Crystal, Space group, Case, Theory, Remark, Result
Ir2PdSn4, "R-3m, No. 166", -, vdW-DF, -, mean density of states in a window of roughly ±0.2 eV centred on EF 0.438 states/eV per atom
Ba3O, "Cmme, No. 67", -, LDA, -, mean density of states in a window of roughly ±0.2 eV centred on EF 1.184 states/eV per atom
Ca3Sn(10-11) surface, "P6_3/m, No. 176", 12.4-Å-thick slab, r²SCAN, -, mean density of states in a window of roughly ±0.2 eV centred on EF 0.544 states/eV per atom
NiCu, -, "(001) film, about 12 Å thick, with Mn for the outermost Cu", PBEsol, -, mean density of states in a window of roughly ±0.2 eV centred on EF 0.994 states/eV per atom; spin polarization around the Fermi energy -32.49 %; maximum atom-resolved spin moment 3.796 μ_B
Pd2NiTe2(010) surface, "Ibam, No. 72", 11.3-Å-thick slab, PBEsol, -, mean density of states in a window of roughly ±0.2 eV centred on EF 0.508 states/eV per atom
V2TaNbO8(001) surface, "Immm, No. 71", 10.0-Å-thick slab, r²SCAN, -, mean density of states in a window of roughly ±0.2 eV centred on EF 0.304 states/eV per atom; spin polarization around the Fermi energy 99.78 %; maximum atom-resolved spin moment 1.546 μ_B
TaMo10(100) surface, "C2/m, No. 12", 5.6-Å-thick slab, r²SCAN+SOC, -, mean density of states in a window of roughly ±0.2 eV centred on EF 1.053 states/eV per atom
MnNi3Ga, -, "thin film exposing the (110) face, about 8 Å thick, orientation given in the ordered crystal's axes, with gold in place of the outermost nickel", HISS, -, mean density of states in a window of roughly ±0.2 eV centred on EF 0.267 states/eV per atom; spin polarization around the Fermi energy 13.11 %; maximum atom-resolved spin moment 4.227 μ_B
Mg6Ir2Rh, -, "thin film exposing the (0001) face, ~8 Å thick, indexed on the ordered crystal's axes", BLYP, -, mean density of states in a window of roughly ±0.2 eV centred on EF 0.417 states/eV per atom
Ti2Rh6B(111) surface, "Fm-3m, No. 225", 9.0-Å-thick slab, HISS, -, mean density of states in a window of roughly ±0.2 eV centred on EF 0.721 states/eV per atom
CaNi2P4(010) surface, "Fddd, No. 70", 9.2-Å-thick slab, r²SCAN, -, mean density of states in a window of roughly ±0.2 eV centred on EF 0.436 states/eV per atom
BaMnPF, P4/nmm, "(100) surface, 3.9 Å film", r²SCAN+rVV10, -, mean density of states in a window of roughly ±0.2 eV centred on EF 0.238 states/eV per atom; spin polarization around the Fermi energy -15.72 %; maximum atom-resolved spin moment 3.617 μ_B
NbWMo2(110) surface, "F-43m, No. 216", 6.7-Å-thick slab, HSE06, -, mean density of states in a window of roughly ±0.2 eV centred on EF 0.872 states/eV per atom
La2PtSe, "P6_3/mmc, No. 194", -, vdW-DF2, -, mean density of states in a window of roughly ±0.2 eV centred on EF 0.508 states/eV per atom
ZrTiSiGe(010) surface, "Pm, No. 6", 16.6-Å-thick slab, r²SCAN, -, mean density of states in a window of roughly ±0.2 eV centred on EF 0.447 states/eV per atom
AgCuAu2Sn2(110) surface, "Cmme, No. 67", 5.3-Å-thick slab, vdW-DF-C09, -, mean density of states in a window of roughly ±0.2 eV centred on EF 0.393 states/eV per atom
Sc3Ru2Cu, "P4/mmm, No. 123", -, HSE06, -, mean density of states in a window of roughly ±0.2 eV centred on EF 0.426 states/eV per atom
BaCu2Al, -, "thin film exposing the (11-20) face, about 13 Å thick, orientation given in the ordered crystal's axes, with strontium in place of the outermost barium", r²SCAN, doubtful, mean density of states in a window of roughly ±0.2 eV centred on EF 0.698 states/eV per atom
AuIn(10-10) surface, "P6_3/mmc, No. 194", 11.2-Å-thick slab, LDA, -, mean density of states in a window of roughly ±0.2 eV centred on EF 0.381 states/eV per atom
SrNiGe2, Cmcm, "(001) surface, 6.3 Å film", r²SCAN, -, mean density of states in a window of roughly ±0.2 eV centred on EF 0.601 states/eV per atom
Sc4HfN5(010) surface, "Immm, No. 71", 4.5-Å-thick slab, HSE06, -, mean density of states in a window of roughly ±0.2 eV centred on EF 0.305 states/eV per atom
SrNi3Ge2, P63/mmc, "(10-10) surface, 3.5 Å film", HSE06, -, mean density of states in a window of roughly ±0.2 eV centred on EF 0.642 states/eV per atom
Co2BiO6(11-20) surface, "P-31m, No. 162", 7.3-Å-thick slab, r²SCAN, -, mean density of states in a window of roughly ±0.2 eV centred on EF 0.263 states/eV per atom; spin polarization around the Fermi energy -75.54 %; maximum atom-resolved spin moment 2.041 μ_B
NiSi, -, "thin film exposing the (001) face, approximately 8 Å thick", PBEsol, -, mean density of states in a window of roughly ±0.2 eV centred on EF 0.452 states/eV per atom